{"formula": "Sc-doped GaN (P63mc, 6.25% of Ga sites substituted, 2.7×10²¹ cm⁻³)", "case": "periodic array of neutral dopants, at the undoped r2SCAN lattice, site symmetry 3m", "xc": "r²SCAN", "remark": "not checked against measurements", "mean NN distance dNN of Sc [angstrom]": 2.041, "shortest nearest-neighbour bond length at the scandium atom [angstrom]": 2.032, "length of the longest bond between scandium and its nearest neighbours [angstrom]": 2.067, "magnitude of the Sc off-centring from the lattice site [angstrom]": 0.01, "avg. NN bond length of the replaced host atom (undoped) [angstrom]": 1.948}